DFT results

[LAK + Boltzmann transport with a constant mean free path] B2 PdAl, r2SCAN structure (remark: not checked against measurements): three-axis-averaged transverse orbital Δρ/ρ(0) at Bℓ = 100 T nm (ℓ the mean free path) = 0.67 %, three-axis-averaged transverse orbital Δρ/ρ(0) at Bℓ = 1000 T nm (ℓ the mean free path) = 14 %, longitudinal orbital magnetoresistance Δρ/ρ at Bℓ = 100 T nm, averaged over three axes = 0.12 %, longitudinal orbital magnetoresistance Δρ/ρ at Bℓ = 1000 T nm, averaged over three axes = 5.5 %
[PBEsol + Boltzmann transport with a constant mean free path] tin niobium sulfide SnNbS2 [No. 194], r2SCAN structure (remark: not checked against measurements): three-axis-averaged transverse orbital Δρ/ρ(0) at Bℓ = 100 T nm (ℓ the mean free path) = 1.5 %, three-axis-averaged transverse orbital Δρ/ρ(0) at Bℓ = 1000 T nm (ℓ the mean free path) = 23 %, longitudinal orbital magnetoresistance Δρ/ρ at Bℓ = 100 T nm, averaged over three axes = 0.64 %, longitudinal orbital magnetoresistance Δρ/ρ at Bℓ = 1000 T nm, averaged over three axes = 4.5 %
[r2SCAN + Boltzmann transport with a constant mean free path] niobium nickel phosphide NbNiP [No. 62], r2SCAN structure, axes b < a < c (remark: not checked against measurements): three-axis-averaged transverse orbital Δρ/ρ(0) at Bℓ = 100 T nm (ℓ the mean free path) = 6.9 %, three-axis-averaged transverse orbital Δρ/ρ(0) at Bℓ = 1000 T nm (ℓ the mean free path) = 190 %, longitudinal orbital magnetoresistance Δρ/ρ at Bℓ = 100 T nm, averaged over three axes = 3.8 %, longitudinal orbital magnetoresistance Δρ/ρ at Bℓ = 1000 T nm, averaged over three axes = 42 %
[r2SCAN+SOC + Boltzmann transport with a constant mean free path] intermetallic CaPtSn [No. 62], r2SCAN structure, axes b < a < c (remark: not checked against measurements): three-axis-averaged transverse orbital Δρ/ρ(0) at Bℓ = 100 T nm (ℓ the mean free path) = 2.0 %, three-axis-averaged transverse orbital Δρ/ρ(0) at Bℓ = 1000 T nm (ℓ the mean free path) = 38 %, longitudinal orbital magnetoresistance Δρ/ρ at Bℓ = 100 T nm, averaged over three axes = 0.67 %, longitudinal orbital magnetoresistance Δρ/ρ at Bℓ = 1000 T nm, averaged over three axes = 14 %
[LAK + Boltzmann transport with a constant mean free path] B2 RuSi, r2SCAN structure (remark: not checked against measurements): three-axis-averaged transverse orbital Δρ/ρ(0) at Bℓ = 100 T nm (ℓ the mean free path) = 1.9 %, three-axis-averaged transverse orbital Δρ/ρ(0) at Bℓ = 1000 T nm (ℓ the mean free path) = 45 %, longitudinal orbital magnetoresistance Δρ/ρ at Bℓ = 100 T nm, averaged over three axes = 1.5 %, longitudinal orbital magnetoresistance Δρ/ρ at Bℓ = 1000 T nm, averaged over three axes = 20 %
[PBEsol + Boltzmann transport with a constant mean free path] palladium thallium arsenide Pd5TlAs [No. 123], r2SCAN structure (remark: not checked against measurements): three-axis-averaged transverse orbital Δρ/ρ(0) at Bℓ = 100 T nm (ℓ the mean free path) = 1.5 %, three-axis-averaged transverse orbital Δρ/ρ(0) at Bℓ = 1000 T nm (ℓ the mean free path) = 45 %, longitudinal orbital magnetoresistance Δρ/ρ at Bℓ = 100 T nm, averaged over three axes = 0.34 %, longitudinal orbital magnetoresistance Δρ/ρ at Bℓ = 1000 T nm, averaged over three axes = 10 %
[PBEsol + Boltzmann transport with a constant mean free path] indium niobium sulfide InNbS2 [No. 187], r2SCAN structure (remark: not checked against measurements): three-axis-averaged transverse orbital Δρ/ρ(0) at Bℓ = 100 T nm (ℓ the mean free path) = 1.3 %, three-axis-averaged transverse orbital Δρ/ρ(0) at Bℓ = 1000 T nm (ℓ the mean free path) = 42 %, longitudinal orbital magnetoresistance Δρ/ρ at Bℓ = 100 T nm, averaged over three axes = 0.39 %, longitudinal orbital magnetoresistance Δρ/ρ at Bℓ = 1000 T nm, averaged over three axes = 7.9 %
[r2SCAN + Boltzmann transport with a constant mean free path] B2 LuIr, r2SCAN structure (remark: not checked against measurements): three-axis-averaged transverse orbital Δρ/ρ(0) at Bℓ = 100 T nm (ℓ the mean free path) = 5.6 %, three-axis-averaged transverse orbital Δρ/ρ(0) at Bℓ = 1000 T nm (ℓ the mean free path) = 94 %, longitudinal orbital magnetoresistance Δρ/ρ at Bℓ = 100 T nm, averaged over three axes = 0.38 %, longitudinal orbital magnetoresistance Δρ/ρ at Bℓ = 1000 T nm, averaged over three axes = 2.3 %
[PBEsol + Boltzmann transport with a constant mean free path] lanthanum boride LaB6 [No. 221], r2SCAN structure (remark: not checked against measurements): three-axis-averaged transverse orbital Δρ/ρ(0) at Bℓ = 100 T nm (ℓ the mean free path) = 1.0 %, three-axis-averaged transverse orbital Δρ/ρ(0) at Bℓ = 1000 T nm (ℓ the mean free path) = 16 %, longitudinal orbital magnetoresistance Δρ/ρ at Bℓ = 100 T nm, averaged over three axes = 1.1 %, longitudinal orbital magnetoresistance Δρ/ρ at Bℓ = 1000 T nm, averaged over three axes = 15 %
[r2SCAN+SOC + Boltzmann transport with a constant mean free path] CaPd2Si2 [I4/mmm], r2SCAN structure (remark: not checked against measurements): three-axis-averaged transverse orbital Δρ/ρ(0) at Bℓ = 100 T nm (ℓ the mean free path) = 1.1 %, three-axis-averaged transverse orbital Δρ/ρ(0) at Bℓ = 1000 T nm (ℓ the mean free path) = 33 %, longitudinal orbital magnetoresistance Δρ/ρ at Bℓ = 100 T nm, averaged over three axes = 0.61 %, longitudinal orbital magnetoresistance Δρ/ρ at Bℓ = 1000 T nm, averaged over three axes = 18 %
[LAK + Boltzmann transport with a constant mean free path] molybdenum iridium boride Mo2IrB2 [No. 58], r2SCAN structure, axes c < a < b (remark: not checked against measurements): three-axis-averaged transverse orbital Δρ/ρ(0) at Bℓ = 100 T nm (ℓ the mean free path) = 2.8 %, three-axis-averaged transverse orbital Δρ/ρ(0) at Bℓ = 1000 T nm (ℓ the mean free path) = 53 %, longitudinal orbital magnetoresistance Δρ/ρ at Bℓ = 100 T nm, averaged over three axes = 1.1 %, longitudinal orbital magnetoresistance Δρ/ρ at Bℓ = 1000 T nm, averaged over three axes = 19 %
[PBEsol + Boltzmann transport with a constant mean free path] intermetallic Ca2Cu2Ga [No. 71], r2SCAN structure, axes a < b < c (remark: not checked against measurements): three-axis-averaged transverse orbital Δρ/ρ(0) at Bℓ = 100 T nm (ℓ the mean free path) = 1.8 %, three-axis-averaged transverse orbital Δρ/ρ(0) at Bℓ = 1000 T nm (ℓ the mean free path) = 50 %, longitudinal orbital magnetoresistance Δρ/ρ at Bℓ = 100 T nm, averaged over three axes = 0.93 %, longitudinal orbital magnetoresistance Δρ/ρ at Bℓ = 1000 T nm, averaged over three axes = 19 %